1. Mg4ScNb3N8 (R-3m, rhombohedral): r2SCAN meta-GGA nearest-neighbour Nb–N distance 2.14 Å, nearest-neighbour Mg–N distance 2.19 Å, nearest-neighbour Sc–N distance 2.19 Å
2. Ta3Ge (P42/n): r2SCAN meta-GGA nearest-neighbour Ta–Ge distance 2.60 Å
3. WRh2Pd4 (C2/m, monoclinic): r2SCAN meta-GGA nearest-neighbour Rh–Pd distance 2.67 Å, nearest-neighbour W–Rh distance 2.68 Å, nearest-neighbour Pd–Pd distance 2.71 Å
4. Li3TaO4 (lithium orthotantalate) (Pmn21, orthorhombic): r2SCAN meta-GGA nearest-neighbour Ta–O distance 1.86 Å, nearest-neighbour Li–O distance 1.95 Å
5. RaSr4Se5 (C2/m): r2SCAN+rVV10 nearest-neighbour Sr–Se distance 3.09 Å, nearest-neighbour Ra–Se distance 3.28 Å
6. RbAgBiF5 (C2/c, monoclinic): r2SCAN meta-GGA nearest-neighbour Bi–F distance 2.24 Å, nearest-neighbour Ag–F distance 2.31 Å, nearest-neighbour Rb–F distance 2.79 Å
7. AgRuF5 (C2/c, monoclinic): r2SCAN meta-GGA nearest-neighbour Ru–F distance 1.87 Å, nearest-neighbour Ag–F distance 2.38 Å
8. Sr3Zn2As4 (C2/m, monoclinic): r2SCAN+rVV10 nearest-neighbour As–As distance 2.47 Å, nearest-neighbour Zn–As distance 2.56 Å, nearest-neighbour Sr–As distance 3.07 Å